LiGaTe2 (space group P-4m2) / PBEsol / elastic constant C33 41.49 GPa / elastic constant C44 10.73 GPa / Poisson's ratio (Hill average) 0.328 / longitudinal speed of sound in a polycrystal 3.171 km/s / transverse speed of sound in a polycrystal 1.604 km/s / elastic Debye temperature 174.3 K
RbKLi₂Se₂ (space group P4mm) / PBEsol / volume 24.9 Å³ per atom
MgTi₃N (space group Pm3̄m) / r2SCAN / formation energy -0.79 eV per atom
CsZn₄BiAs₂ (space group P4/mmm) / r2SCAN / volume 25.4 Å³ per atom
SnGe2SiO8 (space group Cmmm) / evGW@r2SCAN / theoretical band gap 4.94 eV
Sc₄Zr (space group I4/m) / r2SCAN+D3(BJ)+SOC / density of states within about 0.2 eV of the Fermi level 1.345 states/eV per atom
Cu₂PSe₄ (space group I4̄2m) / HSE06 (remark: doubtful: it includes the strain energy of another functional's geometry) / formation energy -0.16 eV per atom
TlAlPAs (space group R3m) / MS1 / volume 25.3 Å³ per atom
ordered Si₀.₂₅Ge₀.₇₅ (space group Imm2) / r2SCAN / volume 22.0 Å³ per atom
AsOBr (space group P4/nmm), on the lattice of SbOBr / r2SCAN+D3(BJ) / mean distance to the nearest neighbour 2.471 Å / mean distance from the As site to its 4 nearest neighbours 2.162 Å
CaPdO3 (space group C2/m) / r2SCAN / volume 12.6 Å³ per atom
ordered W₀.₅Mo₀.₅ (space group Fd3̄m) / HSE03 (remark: doubtful) / density of states within about 0.2 eV of the Fermi level 0.458 states/eV per atom / mean Fermi velocity 4.882 10⁵ m/s
Zn₃CdSSe₂Te (space group Cm) / optB88-vdW / electron effective mass 0.09 electron masses
Ba2LaAsO6 (space group Fm-3m) / SOGGA / volume 14.6 Å³ per atom
In4Al3Sb4As3 (space group R3m) / HSE06 (remark: doubtful: it includes the strain energy of another functional's geometry) / formation energy -0.29 eV per atom
Y₃Ir₂Zn (space group P4/mmm), same cell size and shape as Y₃Ir₂Au / r2SCAN / phonon-limited resistivity at 300 K 17.9 μΩ cm